Simulation summary

When the Nb-Si pair (Nb_{Zr}–Si_{Zr}) in baddeleyite (zirconium oxide) (charge 0, spin 1/2, about C1 symmetry, nucleus: O with 1 Nb at 2.01 Å and 2 Zr at 2.09 to 2.13 Å, 2.01 Å from the atom with the most spin) is calculated with HSE06 hybrid DFT, the oxygen-17 hyperfine interaction tensor eigenvalue closest to zero is 6.24 MHz, the ¹⁷O A-tensor eigenvalue of intermediate magnitude is 6.63 MHz, the principal component of A(¹⁷O) with the largest absolute value is -7.15 MHz and the core spin-polarisation contribution to A_iso(¹⁷O) is 1.46 MHz.
When the N-Zn pair (N_{O}–Zn_{Al}) in alpha-aluminium oxide (space group R-3c) (charge -1, spin 1/2, about C1 symmetry, nucleus: O with 3 Al at 1.82 to 1.92 Å and 1 Zn at 1.96 Å, 2.9 Å from the atom with the most spin) is calculated with HSE06 hybrid DFT, the oxygen-17 hyperfine interaction tensor eigenvalue closest to zero is -8.70 MHz, the ¹⁷O A-tensor eigenvalue of intermediate magnitude is -8.85 MHz, the principal component of A(¹⁷O) with the largest absolute value is -22.8 MHz and the core spin-polarisation contribution to A_iso(¹⁷O) is 3.52 MHz.
When a Ga-on-Ge substitution in tetragonal germanium oxide (charge 0, spin 1/2, about Cs symmetry, nucleus: O with 2 Ge at 1.97 to 2.00 Å and 1 Ga at 2.06 Å, with the most spin) is calculated with HSE06 hybrid DFT, the oxygen-17 hyperfine interaction tensor eigenvalue closest to zero is 67.3 MHz, the ¹⁷O A-tensor eigenvalue of intermediate magnitude is 68.7 MHz, the principal component of A(¹⁷O) with the largest absolute value is -301 MHz and the core spin-polarisation contribution to A_iso(¹⁷O) is 105 MHz.
When the Ag-Ga pair (Ag_{Zn}–Ga_{Zn}) in ZnO (zinc monoxide) (charge +1, spin 1/2, about C1 symmetry, nucleus: O with 4 Zn at 1.97 to 2.02 Å, 3.04 Å from the atom with the most spin) is calculated with HSE06 hybrid DFT, the oxygen-17 hyperfine interaction tensor eigenvalue closest to zero is -6.21 MHz, the ¹⁷O A-tensor eigenvalue of intermediate magnitude is -6.24 MHz, the principal component of A(¹⁷O) with the largest absolute value is -13.5 MHz and the core spin-polarisation contribution to A_iso(¹⁷O) is 1.77 MHz.